Calculated properties

In experiments on Pt on Si, the Schottky barrier for electrons is 0.9 eV (n-type Si) and the Schottky barrier for holes is 0.25 eV (p-type; thin platinum silicide layer forms at interface). r2SCAN+rVV10 with HSE06 band edges predicts that Fm-3m Pt(111) on Fd-3m Si(111) (remark: this method failed a lab check: a barrier's change between two metals on one substrate) has a φ$_{Bn}$ of 0.742 eV and a φ$_{Bp}$ of 0.374 eV.
DFT-r2SCAN predicts that rhombohedral Mn$_{2}$Fe$_{3}$Si [R-3m] has a total magnetic moment per atom of 0.00 μB/atom.
r2SCAN+rVV10 predicts that hexagonal Ti$_{9}$Zn$_{3}$Ga$_{2}$C$_{4}$ [P-6m2] (partner: Cu(111)) has a W$_{ad}$ on Cu(111) (r²SCAN+rVV10) of 3.80 J/m².
r2SCAN+rVV10 predicts that Ag$_{2}$F(10-10) [P-3m1]/LaCuOS(101) [P4/nmm] (remark: this method failed a lab check: work of separation) has an interfacial work of separation of 1.42 J/m².
r2SCAN+rVV10 predicts that NbSe$_{2}$(0001) [P6$_{3}$/mmc]/NbP(101) [I4$_{1}$md] has an interfacial work of separation of 1.21 J/m², a shortest interatomic distance across the interface of 2.34 Å and an interfacial contact potential of 1.22 eV.
r2SCAN+rVV10 with HSE06 band edges predicts that the BaS(100) [Fm-3m]/SrSe(100) [Fm-3m] heterointerface, coincidence cell 2 has a barrier height for holes going from BaS to SrSe of -0.200 eV and a barrier height for electrons going from SrSe to BaS of -0.0743 eV.
DFT-r2SCAN gives trigonal Ti$_{7}$BeB$_{8}$C$_{2}$ [P-3m1] a formation energy per atom of -0.96 eV/atom.
r2SCAN+rVV10 with HSE06 band edges predicts that P63/mmc AuSn(0001) on F-43m SiGe(110) (remark: this method failed a lab check: a barrier's change between two metals on one substrate) has a φ$_{Bn}$ of 0.907 eV and a φ$_{Bp}$ of 0.101 eV.
r2SCAN+rVV10 gives Pnma GeSe(100) on P42/n Ag4SiO4(101) an interfacial work of separation of 0.991 J/m², a shortest interatomic distance across the interface of 1.92 Å and an interface dipole potential of -0.185 eV.
r2SCAN+rVV10 with HSE06 band edges predicts that the LaTaO$_{4}$(100) [P2$_{1}$/c]/SrTiO$_{3}$(110) [Pm-3m] heterointerface has a barrier height for holes going from LaTaO$_{4}$ to SrTiO$_{3}$ of -0.0491 eV and a barrier height for electrons going from SrTiO$_{3}$ to LaTaO$_{4}$ of 1.61 eV.
r2SCAN+rVV10 with HSE06 band edges gives Pm-3m BaMoO3(100) on Fm-3m RbF(100) (remark: this method failed a lab check: a barrier's change between two metals on one substrate) a φ$_{Bn}$ of 1.12 eV and a φ$_{Bp}$ of 6.63 eV.
r2SCAN+rVV10 gives Fm-3m PbTe(110) on P63/mmc MnTe(11-20) an interfacial work of separation of 0.439 J/m², a shortest interatomic distance across the interface of 2.85 Å and an interface dipole potential of -0.468 eV.